Calculated properties

harmonic transition-state theory on rev-vdW-DF2 predicts that Ru(C2H4)Cl3* dissociation into RuCl3* and C2H4* on Ru(0001) (remark: this method missed its lab check on barriers; further bonds break past the saddle) has a log10 of the rate constant of the forward reaction in s⁻¹ at 200 °C of 7.5, a log10 of the rate constant of the forward reaction in s⁻¹ at 300 °C of 8.5, a log10 of the rate constant of the forward reaction in s⁻¹ at 400 °C of 9.2 and a log10 of the backward rate constant in site⁻¹ s⁻¹ at 300 °C and unit coverages of 9.9.
harmonic transition-state theory on optB88-vdW//rev-vdW-DF2 predicts that SiCl2N(C(CH3)(NCH3))(CH3)_ad → Me-amd_ad + SiCl2_ad at the (100) surface of Ni2Si (δ phase, Ni-terminated, b < a < c) (Me-amd: N,N'-dimethylacetamidinate) (remark: the same calculation in rev-vdW-DF2 missed its lab check on barriers) has a log10 of the rate constant of the forward reaction in s⁻¹ at 200 °C of 8.0, a log10 of the rate constant of the forward reaction in s⁻¹ at 300 °C of 8.7, a log10 of the rate constant of the forward reaction in s⁻¹ at 400 °C of 9.3 and a log10 of the backward rate constant in site⁻¹ s⁻¹ at 300 °C and unit coverages of 10.5.
harmonic transition-state theory on RPBE//rev-vdW-DF2 gives the reaction Al(CH3CH(CH2)CH3)2(iPr-amd)* → Al(CH3CH(CH2)CH3)2* + iPr-amd* on Al/Ni-terminated NiAl(110) (iPr-amd: N,N'-diisopropylacetamidinate) (remark: a much lower path may exist; only an estimate, as no saddle converged; the reactant is unbound in this method, so this means little) a log10 of the rate constant of the forward reaction in s⁻¹ at 200 °C of -16.7, a log10 of the rate constant of the forward reaction in s⁻¹ at 300 °C of -11.8 and a log10 of the rate constant of the forward reaction in s⁻¹ at 400 °C of -8.4.
harmonic transition-state theory on r2SCAN+rVV10//rev-vdW-DF2 gives the dissociation of adsorbed CH3NCH into adsorbed CH3NC and H on Rh(111) (remark: the same calculation in rev-vdW-DF2 missed its lab check on barriers; the slab's lower magnetic state isn't used) a log10 of the rate constant of the forward reaction in s⁻¹ at 200 °C of 6.9, a log10 of the rate constant of the forward reaction in s⁻¹ at 300 °C of 8.1, a log10 of the rate constant of the forward reaction in s⁻¹ at 400 °C of 8.9 and a log10 of the backward rate constant in site⁻¹ s⁻¹ at 300 °C and unit coverages of 5.5.
harmonic transition-state theory on r2SCAN+rVV10//rev-vdW-DF2 gives the reaction CoCp(CO)* → Co(Cp)* + CO* on Co(0001) (remark: the same calculation in rev-vdW-DF2 missed its lab check on barriers; the saddle has no imaginary mode on a rigid slab; the barrier may be far too high, as the path may not begin at the reactant's lowest pose; an earlier saddle may be higher) a log10 of the rate constant of the forward reaction in s⁻¹ at 200 °C of 4.8, a log10 of the rate constant of the forward reaction in s⁻¹ at 300 °C of 6.2, a log10 of the rate constant of the forward reaction in s⁻¹ at 400 °C of 7.2 and a log10 of the backward rate constant in site⁻¹ s⁻¹ at 300 °C and unit coverages of 6.7.
harmonic transition-state theory on rev-vdW-DF2 predicts that the reaction MoO(acac)2* → MoO(acac)* + acac* on Mo(110) (acac: acetylacetonate) (remark: this method missed its lab check on barriers; the barrier may be far too high, as the path may not begin at the reactant's lowest pose) has a log10 of the rate constant of the forward reaction in s⁻¹ at 200 °C of 7.9, a log10 of the rate constant of the forward reaction in s⁻¹ at 300 °C of 8.9, a log10 of the rate constant of the forward reaction in s⁻¹ at 400 °C of 9.7 and a log10 of the backward rate constant in site⁻¹ s⁻¹ at 300 °C and unit coverages of 1.0.
harmonic transition-state theory on rev-vdW-DF2 gives SiH3N(CH3)2* → N(CH3)2* + SiH3* on the Si-terminated C49-TiSi2(021) surface (a < c < b) (remark: this method missed its lab check on barriers; the surface itself rearranges; the barrier may be too low, as DFT didn't follow the whole path) a log10 of the rate constant of the forward reaction in s⁻¹ at 200 °C of 7.5, a log10 of the rate constant of the forward reaction in s⁻¹ at 300 °C of 8.5, a log10 of the rate constant of the forward reaction in s⁻¹ at 400 °C of 9.3, a log10 of the backward rate constant in site⁻¹ s⁻¹ at 300 °C and unit coverages of 2.6 and a log10 of the reaction probability per gas-surface collision at 300 °C of -0.1.
harmonic transition-state theory on optB88-vdW//rev-vdW-DF2 predicts that dissociation of adsorbed MoO2Cl into MoO2* and Cl* on Si-terminated Mo5Si3(110) (remark: the same calculation in rev-vdW-DF2 missed its lab check on barriers; the saddle is mainly another motion than the bond's breaking) has a log10 of the rate constant of the forward reaction in s⁻¹ at 200 °C of 6.1, a log10 of the rate constant of the forward reaction in s⁻¹ at 300 °C of 7.4, a log10 of the rate constant of the forward reaction in s⁻¹ at 400 °C of 8.3 and a log10 of the backward rate constant in site⁻¹ s⁻¹ at 300 °C and unit coverages of 6.0.
harmonic transition-state theory on RPBE//rev-vdW-DF2 predicts that the dissociation of adsorbed CH3C(CH)(CH3)NH2 into adsorbed CH3C(C)(CH3)NH2 and H on Ir(111) has a log10 of the rate constant of the forward reaction in s⁻¹ at 200 °C of 8.7, a log10 of the rate constant of the forward reaction in s⁻¹ at 300 °C of 9.5, a log10 of the rate constant of the forward reaction in s⁻¹ at 400 °C of 10.1 and a log10 of the backward rate constant in site⁻¹ s⁻¹ at 300 °C and unit coverages of 7.4.
harmonic transition-state theory on r2SCAN+rVV10//rev-vdW-DF2 gives the decomposition of adsorbed CH3C(CH3)NH to adsorbed CH3C(CH3)N and adsorbed H on the silicon-terminated (10-11) face of hexagonal MoSi2 (remark: the same calculation in rev-vdW-DF2 missed its lab check on barriers) a log10 of the rate constant of the forward reaction in s⁻¹ at 200 °C of 4.1, a log10 of the rate constant of the forward reaction in s⁻¹ at 300 °C of 6.0, a log10 of the rate constant of the forward reaction in s⁻¹ at 400 °C of 7.4, a log10 of the backward rate constant in site⁻¹ s⁻¹ at 300 °C and unit coverages of 1.6 and a log10 of the reaction probability per gas-surface collision at 300 °C of 0.0.
harmonic transition-state theory on optB88-vdW//rev-vdW-DF2 predicts that the reaction AlCpI* → Al(Cp)* + I* on Al/Rh-terminated RhAl(110) (remark: the same calculation in rev-vdW-DF2 missed its lab check on barriers; the barrier may be far too high, as the path may not begin at the reactant's lowest pose) has a log10 of the rate constant of the forward reaction in s⁻¹ at 200 °C of 10.7, a log10 of the rate constant of the forward reaction in s⁻¹ at 300 °C of 11.3, a log10 of the rate constant of the forward reaction in s⁻¹ at 400 °C of 11.7 and a log10 of the backward rate constant in site⁻¹ s⁻¹ at 300 °C and unit coverages of 4.2.
harmonic transition-state theory on RPBE//rev-vdW-DF2 predicts that the elementary step CH2NH* → CH2N* + H* on β-Mo2N(001) (Mo/N termination) has a log10 of the rate constant of the forward reaction in s⁻¹ at 200 °C of 1.4, a log10 of the rate constant of the forward reaction in s⁻¹ at 300 °C of 3.6, a log10 of the rate constant of the forward reaction in s⁻¹ at 400 °C of 5.1, a log10 of the backward rate constant in site⁻¹ s⁻¹ at 300 °C and unit coverages of 1.8 and a log10 of the reaction probability per gas-surface collision at 300 °C of -1.4.
harmonic transition-state theory on r2SCAN+rVV10//rev-vdW-DF2 predicts that the reaction Al(EtCp)Cl* → Al(EtCp)* + Cl* on Al/Co-terminated CoAl(110) (remark: the same calculation in rev-vdW-DF2 missed its lab check on barriers; the barrier may be too low, as DFT didn't follow the whole path; the slab's lower magnetic state isn't used) has a log10 of the rate constant of the forward reaction in s⁻¹ at 200 °C of 2.4, a log10 of the rate constant of the forward reaction in s⁻¹ at 300 °C of 4.1, a log10 of the rate constant of the forward reaction in s⁻¹ at 400 °C of 5.3 and a log10 of the backward rate constant in site⁻¹ s⁻¹ at 300 °C and unit coverages of 6.4.
harmonic transition-state theory on r2SCAN+rVV10//rev-vdW-DF2 predicts that dissociation of adsorbed SiH2Br into SiH2* and Br* on Si-terminated NbSi2(10-12) (remark: the same calculation in rev-vdW-DF2 missed its lab check on barriers; no saddle, as the path falls straight to the products) has a log10 of the rate constant of the forward reaction in s⁻¹ at 200 °C of 9.4, a log10 of the rate constant of the forward reaction in s⁻¹ at 300 °C of 10.0, a log10 of the rate constant of the forward reaction in s⁻¹ at 400 °C of 10.4 and a log10 of the backward rate constant in site⁻¹ s⁻¹ at 300 °C and unit coverages of 4.5.
harmonic transition-state theory on r2SCAN+rVV10//rev-vdW-DF2 gives the reaction AlH(Me-amd)* → AlH* + Me-amd* on Al/Ir-terminated IrAl(110) (Me-amd: N,N'-dimethylacetamidinate) (remark: the same calculation in rev-vdW-DF2 missed its lab check on barriers; a bond is so stretched that an adsorbate may be little more than its pieces) a log10 of the rate constant of the forward reaction in s⁻¹ at 200 °C of -4.3, a log10 of the rate constant of the forward reaction in s⁻¹ at 300 °C of -1.9 and a log10 of the rate constant of the forward reaction in s⁻¹ at 400 °C of -0.2.
harmonic transition-state theory on RPBE//rev-vdW-DF2 gives AlH(CH3)I(ads) → AlHI(ads) + CH3(ads) on mixed-terminated (Al/Sc) Al3Sc(111) a log10 of the rate constant of the forward reaction in s⁻¹ at 200 °C of 2.2, a log10 of the rate constant of the forward reaction in s⁻¹ at 300 °C of 4.0, a log10 of the rate constant of the forward reaction in s⁻¹ at 400 °C of 5.2, a log10 of the backward rate constant in site⁻¹ s⁻¹ at 300 °C and unit coverages of 6.6 and a log10 of the reaction probability per gas-surface collision at 300 °C of -4.1.